Simulation summary

Task: estimate the RPBE//rev-vdW-DF2 result for CCHCHC(C)CHC(a) → CCHCHCCHC(a) + C(a) on the iridium (111) surface (remark: the saddle is mainly another motion than the bond's breaking).
Answer: energy barrier for the surface reaction from the adsorbed initial state 1.61 eV

Q: What does rev-vdW-DF2 give for the reaction chain-C6* → CCCC* + C2* on Mo(321) (chain-C6: a chain of bare carbon atoms) (remark: this method missed its lab check; further bonds break past the saddle)?
A: The energy barrier for the surface reaction from the adsorbed initial state is 0.48 eV.

Q: What does rev-vdW-DF2 give for Al(CH3)2ClF(ads) → Al(CH3)2Cl(ads) + F(ads) on Al-terminated RuAl(100) (remark: this method missed its lab check)?
A: The energy barrier for the surface reaction from the adsorbed initial state is 0.51 eV.

Task: estimate the r2SCAN+rVV10//rev-vdW-DF2 result for Al(C2H5)2Cl* → Al(C2H5)2* + Cl* on Al/Rh-terminated RhAl(110) (remark: the same calculation in rev-vdW-DF2 missed its lab check).
Answer: energy barrier for the surface reaction from the adsorbed initial state 0.32 eV and transition-state energy relative to the gas-phase reactant -1.74 eV